Computed values

## Zr3C2S(10-11) surface in #194, terminated by S (out of CS) over Zr (out of 3 Zr), Zr, C (out of CS), Zr, C, CS and 3 Zr and, on the other side, terminated by Zr over C, S (out of CS), 2 Zr (out of 3 Zr), Zr, C (out of CS) and C
DFT (r2SCAN) results
mean specific surface energy: 2.11 J/m^2
mean direction-averaged surface stress (tensile positive): 2.3 N/m

## ordered Mg0.75Hg0.25O in #65, hydrogen at an interstitial site (H(i))
DD-RSH-CAM results
remark: further charges may be stable
(1+/0) charge transition level above the VBM: 3.30 eV
(1+/0) charge transition level below the CBM: 0.00 eV

## half-Heusler MgPtSb(100) surface in #216, terminated by half a layer of Pt over MgSb
DFT (r2SCAN) results
surface energy per unit area: 1.13 J/m^2

## ordered CuAlSe1.5S0.5 in #5, substitutional magnesium on the aluminum site (MgAl)
r2SCAN with HSE06 band edges results
(0/1−) charge transition level above the VBM: 0.12 eV
(0/1−) charge transition level below the CBM: 2.34 eV

## AgInSeS in #9, silver monovacancy (VAg)
hybrid DFT (HSE06) results
(0/1−) charge transition level above the VBM: 0.05 eV
(0/1−) charge transition level below the CBM: 1.17 eV

## celestine (strontium sulfate), substitutional nitrogen on the oxygen site (NO), 8d site (0.08, 0.02, 0.81)
hybrid DFT (HSE06) results
remark: further charges may be stable
(2+/0) charge transition level above the VBM: 1.56 eV
(2+/0) charge transition level below the CBM: 6.54 eV
(0/1−) charge transition level above the VBM: 2.70 eV
(0/1−) charge transition level below the CBM: 5.40 eV

## CuTiCoS4 in #227, substitutionally disordered alloy
DFT (r2SCAN) results
ΔH_f: -0.92 eV atom⁻¹

## H-lanthanum borate, substitutional magnesium on the lanthanum site (MgLa), under the most favorable growth conditions for the defect
r2SCAN with HSE06 band edges results
remark: further charges may be stable
charge-state 0 formation energy (E_F at the VB maximum): 2.66 eV
charge-state -1 formation energy (E_F at the VB maximum): 3.92 eV